- indium zinc oxide (amorphous, 1 In per 2 Zn), O atom (bonded to 1 In and 3 Zn; 2.57 Å from the defect) at an O vacancy with one H 2.5 Å away (charge -1; as H on metal; the missing O was bonded to 1 In and 3 Zn; the metals nearest to the vacant site are In at 1.6 Å, Zn at 1.8 Å, Zn at 1.8 Å, Zn at 2.1 Å and In at 3.4 Å): DFT (r2SCAN) (remark: not checked against measurements; a learned potential made the glass; it may ionize in a larger cell; metals trap two of the electrons, and in HSE06 such forms are almost never as stable as charge +1; without the cell's charged background, about 0.2 eV higher per unit of positive charge; with the core hole its sign may differ) initial-state O 1s binding-energy shift (relative to its element's mean in the defect-free film) -0.18 eV, initial-state O 1s binding-energy shift (relative to the same atom without the defect) -0.09 eV
- NiCl$_2$* on NiSi$_2$(111) (Si-terminated) with 15.6 Ni per nm² pre-adsorbed, surface cell area 1.15 nm²: RPBE//rev-vdW-DF2 (remark: the same calculation in rev-vdW-DF2 missed its lab check on clean surfaces) adsorption energy (negative if bound) -2.53 eV
- amorphous SiO$_2$ surface carrying 4.1 × 10¹⁴ OH/cm², band of the C-C stretch of CH3 bonded to C (mixed with the rock of CH3 bonded to C; the higher in wavenumber of 2 such; 2 modes per cell) at the reacting site after the step O-H* + O-Hf(NEtMe)3* → (O)2Hf(NEtMe)2* + HNEtMe (earlier: Hf(NEtMe)4 binds at O-H and loses NEtMe as HNEtMe), cell area 1.5 nm²: r2SCAN+rVV10 (remark: not checked against measurements; one small patch, and a learned potential made the glass; the product may have lower forms) infrared intensity (per cell, field normal to the surface) 4.9 km/mol
- Si, Te-vacancy complex (Te$_{\mathrm{Si}}$–V$_{\mathrm{Si}}$), charge 0, spin 1, about C3v symmetry, nucleus: Si with 3 Si at 2.35 to 2.37 Å, with the most spin, mean of 3 alike: r2SCAN on HSE06 geometries (remark: the ground state is unsure; the isotropic part lacks core polarization) isotropic ²⁹Si hyperfine coupling a -206 MHz, axial ²⁹Si hyperfine coupling b (A∥ = a + 2b) -17.7 MHz
- rutile MgF2 in P42/mnm, interstitial W, with the pure elements as reservoirs: r2SCAN with HSE06 band edges (remark: a lower state may be missing; an unsure finite-size correction; not checked against measurements) formation energy with Fermi level in mid gap 6.97 eV, most stable charge with Fermi level in mid gap 3 e
- ZnSnO$_3$ (amorphous), reaction Sn-O + HF → Sn-F + H-O of one molecule with one Sn-O bond, at a 1.96 Å scissile bond chosen as representative, where the attacked tin has 5 O ligands and the leaving oxygen binds 1 Sn and 2 Zn at 110° and 112° to the bond: r2SCAN on r2SCAN+rVV10 geometries (remark: the same calculation in r2SCAN+rVV10 missed its lab check on reaction energies; a learned potential made the glass; other bonds change too; the search is unsure in glasses with a metal; the molecule falls apart with no barrier; the attacked bond doesn't fully break; includes a lasting rearrangement of the glass) reaction energy (from the free gas and the empty glass, negative if favourable) -0.61 eV
- entrance complex for the Zn(CH$_3$CH)(C$_2$H$_5$) + HCl abstraction channel of the gas-phase Cl + Zn(C$_2$H$_5$)$_2$ reaction, spin multiplicity 2: r2SCAN-D4//ωB97X-D3(BJ) (remark: not checked against measurements) enthalpy at 298 K relative to the separated reactants -232.3 kJ/mol
- sapphire (Al$_2$O$_3$), La-vacancy pair (La$_{\mathrm{Al}}$–V$_{\mathrm{O}}$), net magnetization 1 μB (q = +3), 0 μB (q = +2): hybrid DFT (HSE06) (remark: such barriers missed their lab check, and real ones can be far lower) classical capture barrier from the configuration-coordinate curves (hole capture at charge +2) 0.25 eV
- aqueous Mo–O cleavage reaction between NH$_2$OH (reacting at its O site) and MoO$_2$(OH)-OMoO$_2$OH (a molecular model of MoO$_3$), 3 additional explicit waters, etchant concentration 1 mol/L, via initial coordination of the entering group to the metal: ωB97M-V/SMD//B3LYP-D4 (remark: this method missed its lab check; the change with temperature is unreliable; the metal has fewer neighbors than in many solids, so may react far more easily than its film; the metal may hold too few waters; ωB97M-V's barriers on metals are below measured ones; forms with a further bridge, which can be much lower, were left out) Gibbs energy barrier at 80 °C (largest rise from the reactants or any minimum reached first) 35.3 kJ/mol, log10 of the Eyring rate per bond in s⁻¹ (80 °C, 1 mol/L of etchant) 7.6
- interstitial C in a stack of monoclinic HfO$_2$(010) between TiN(001) electrodes with 3.7 extra O per nm², at interface 1, within the outer electrode plane, coverage 9.4×10¹³ cm⁻²: hybrid DFT (HSE06) (remark: one site in one model; another form of the defect shifts it differently; only its sign was checked against measurements) shift of the electron barrier (positive if the effective work function rises) 0.09 eV
- Ru at the Rh(111)/TaN(0001) coincidence interface with N-terminated WC-type TaN, 1 solute per 1.00 nm², 16:13 surface unit cell match, twist angle 13.9°, TaN strain 1.5% and 1.5%: DFT (r2SCAN) (remark: not checked against measurements; an idealized interface, with no sites tried inside the TaN; the host has moments that may be an artifact; the fracture surfaces are metastable) free-surface segregation energy from a substitutional site in bulk Rh (negative if bound) (solute on the TaN fracture surface) 0.91 eV
- hydrogen-passivated Si$_{0.5}$Ge$_{0.5}$(100)-2×1 surface with a single H bonded to every dimer atom, etch step (*Ge)(*Si)(*SiH)GeH + H2O(g) → (*Si)(*SiH)GeH(OH) + *GeH (H2O breaking the Ge-Ge back bond), reacting Ge with initial Ge–H 1.54 Å, Ge–Si 2.40 and 2.46 Å and Ge–Ge 2.44 Å, 2.44 Å bond cleaved, 1.22 nm² supercell: r2SCAN+rVV10 (remark: one random arrangement of the alloy) change in the cell's outward dipole (at the transition state, from the surface before the step) 0.16 e Å, Hirshfeld charge of the reacting O atom (at the transition state) -0.19 e, Hirshfeld charge of the reacting H atom (at the transition state) 0.03 e, change in the cell's outward dipole (with the products adsorbed, from the surface before the step) 0.09 e Å